Formula & Space group & Theory & Linear specific heat coefficient at the r2SCAN level [mJ/(mol K²)] \\
\hline
Y₃GaAlSi₄ & P3m1 & r2SCAN with the coupling to phonons & 16.35 \\